Simulation summary

According to r2SCAN+D3(BJ)+SOC, substitutional Sb on the Bi site (SbBi) in trigonal Zr6Bi2As (P31m) (1-in-6 replacement) has a density of states within about 0.4 eV of the Fermi level of 0.758 states/eV per atom.
According to HSE, substitutional In on the Al site (InAl) in hexagonal AlB2N3 (P63mc) (12.5% In substitution) has a theoretical widest gap near the Fermi level of 4.639 eV and a theoretical gap between filled and empty levels of 4.639 eV.
At the LDA level, substitutional S on the N site (SN) in orthorhombic C3N (Cmmm) (25% S substitution) shows a theoretical gap between filled and empty levels of 0.000 eV.
At the SevenNet-l3i5 (machine-learned potential) level, a neutral Yb vacancy (VYb) in C15 YbRh2 (24-atom supercell, Yb-rich conditions) shows a formation energy of 3.2 eV.
At the SevenNet-0 (machine-learned potential) level, the (100) facet of orthorhombic La2SnO5 (Pbam) (slab thickness = 9.8 Å) shows a surface energy of 0.7 J/m2.
According to GGA-PBEsol, orthorhombic Nb3Ir5 (Amm2) has a bulk modulus of 304 GPa.
According to GGA-PBEsol, InSnI3 (Cmcm) has a lattice constant a of 4.512 Å, a lattice constant b of 14.69 Å and a lattice constant c of 11.51 Å.
At the PET-OMat-S (machine-learned potential) level, substitutional Ag on the Au site (AgAu) in cubic MgScPtAu (F-43m) (1-in-16 replacement) shows a substitution energy of 0.8 eV.
According to r²SCAN, monoclinic MgSc5Cu4Ni2 (Cm) has a volume of 16 Å³/atom.
At the PET-OMat-S (machine-learned potential) level, neutral antisite Cu on the Al sublattice (CuAl) (next to 6 Al, 3 Co and 3 Cu) in trigonal CoCuAl4 (P3m1) (supercell size: 24 atoms, reference: pure elements) shows a formation energy of 0.5 eV.
At the r2SCAN+D3(BJ) level, neutral antisite Y on the Zn sublattice (YZn) in tetragonal Y3Zn2Ga (P4/mmm) (24-atom supercell) shows a density of states within about 0.4 eV of the Fermi level of 0.839 states/eV per atom.
At the GGA-PBEsol level, the (10-11) facet of rhombohedral Ir2Cu3 (R-3m) (slab thickness = 4.6 Å) shows a surface energy of 2.5 J/m2.
At the r²SCAN level, the (001) facet of tetragonal TmAu2 (I4/mmm) (slab thickness = 9.0 Å) shows a surface energy of 1.1 J/m2.
At the r2SCAN+D3(BJ) level, substitutional Y on the Pt site (YPt) (site 2 of 3) in tetragonal Pt3Al (P4/mbm) (1-in-24 replacement) shows a substitution energy of -1.4 eV.
According to BLYP, the (110) facet of tetragonal RbAgC2 (P4/mmm) (slab thickness = 18.9 Å) (remark: doubtful: it includes the strain energy of another functional's geometry) has a surface energy of 0.1 J/m2.
According to HSE, substitutional Ga on the Si site (GaSi) (site 1 of 2) in trigonal Nb3WSi2C6 (P3m1) (1-in-6 replacement) has a substitution energy of 0.5 eV.
According to GGA-PBEsol, post-perovskite calcium iridate has a spin polarisation near the Fermi level of -5.55 %.
According to r²SCAN, a neutral S-on-Se antisite (next to 5 Pb and 1 Sn) in Pb5SnS4Se2 (Pm) (24-atom cell) has a mean outward shift of the defect site's first shell of neighbours of -0.046 Å and a largest shift of a host atom of 0.074 Å.
According to r2SCAN+rVV10, Pb substituting for Fe in FeVO4 (Pnc2) (1 in 4) (remark: not the ground state) has a net spin moment of the cell of 14.01 μB and a largest spin moment on one atom of 3.984 μB.
According to GGA-PBEsol, tetragonal HfFeGe (P4/nmm) has an elastic constant C33 of 267.4 GPa, an elastic constant C44 of 57.23 GPa, a Poisson's ratio (Hill average) of 0.295, a longitudinal speed of sound in a polycrystal of 4.752 km/s, a transverse speed of sound in a polycrystal of 2.564 km/s and an elastic Debye temperature of 343.5 K.
According to WC, a neutral interstitial H atom (H_i) in trigonal lithium hexafluorohafnate (P-31m) (27-atom supercell) (remark: doubtful: the cell's symmetry or starting geometry may have kept it from a lower structure) has a largest spin moment on one atom of 0.263 μB.
According to r2SCAN+SOC, rhombohedral Ta2W2Mo (R-3m) has a volume of 17 Å³/atom.
According to r²SCAN, the (010) facet of orthorhombic Nb2Co3Ag (Ama2) (slab thickness = 12.4 Å) has a work function of 3.9 eV.
According to r2SCAN+SOC, substitutional Hf on the La site (HfLa) (site 2 of 2) in monoclinic La6P5S (C2/m) (1-in-18 replacement) (remark: doubtful) has a density of states within about 0.4 eV of the Fermi level of 0.241 states/eV per atom.
According to r²SCAN, tetragonal Sc3CoZn2 (P4/mmm) has a density of states within about 0.4 eV of the Fermi level of 0.614 states/eV per atom, a spin polarisation near the Fermi level of 8.17 % and a largest spin moment on one atom of 1.379 μB.
At the r²SCAN level, the (11-20) facet of trigonal RbMgSbBr6 (P312) (slab thickness = 3.5 Å) (remark: doubtful: the cell's symmetry or starting geometry may have kept it from a lower structure) shows an ionization potential of 6.6 eV.
At the HSE level, substitutional Bi on the Te site (BiTe) in orthorhombic magnesium telluride (Imm2) (+0.5% (110) epitaxial strain, dopant fraction 1/16) shows a theoretical widest gap near the Fermi level of 1.853 eV, a net spin moment of the cell of 1 μB and a largest spin moment on one atom of 0.315 μB. In the lab, undoped MgTe (phase not stated) shows a band gap of 3.49 eV.
According to r2SCAN+rVV10, substitutional H on the O site (HO) in hexagonal BaMnCO3F2 (P63/m) (1-in-18 replacement) has a substitution energy of 5.3 eV.
At the GGA-PBEsol level, substitutional Mn on the Cu site (MnCu) in cubic Rh2CuSi (Fm-3m) (1-in-8 replacement) shows a density of states within about 0.4 eV of the Fermi level of 0.425 states/eV per atom, a spin polarisation near the Fermi level of 6.89 %, a net spin moment of the cell of 4.613 μB and a largest spin moment on one atom of 3.516 μB.
At the PET-MAD-S 1.6 (machine-learned potential) level, monoclinic Y3Cu2Zn4 (C2/m) shows a formation energy of -0.4 eV/atom.
According to r²SCAN, a neutral Ba vacancy (VBa) (4-fold site) in orthorhombic Ba8Pt5 (Amm2) (26-atom supercell) has a mean outward shift of the defect site's first shell of neighbours of 0.300 Å and a largest shift of a host atom of 0.336 Å.
According to GGA-PBEsol, the (100) facet of tetragonal nickel monotelluride (I4/m) (slab thickness = 4.5 Å) has a theoretical band gap of 0.0 eV.